{"compound": "gas-phase conversion of Ti(CH₃O)₃F to Ti(CH₃O)₄ via protonolysis by CH₃OH with release of HF", "method": "ωB97X-D3(BJ)", "internuclear separation of the reacting Ti–F bond in the first reactant [Å]": 1.79, "Mayer bond order of the reacting Ti-F bond in the first reactant": 0.88, "q_Hirshfeld(Ti) in the first reactant [e]": 0.69, "bond distance d(H–O) (reactant 2, reacting bond) [Å]": 0.96, "H-O Mayer BO (reacting bond, reactant 2)": 0.98}
{"compound": "initial complex formed between Ti(OH)₃F and H₂O in the gas phase before protolytic cleavage to Ti(OH)₄ and HF", "system": "singlet spin state", "method": "ωB97X-D3(BJ)", "scissile Ti–F bond distance [Å]": 1.80, "Ti–F Mayer BO (bond cleaved in the reaction)": 0.86, "scissile H–O bond distance [Å]": 0.97, "H–O Mayer BO (bond cleaved in the reaction)": 0.96, "titanium–oxygen distance for the bond that the reaction forms [Å]": 2.42, "Mayer bond order of the Ti–O bond formed in the reaction": 0.28}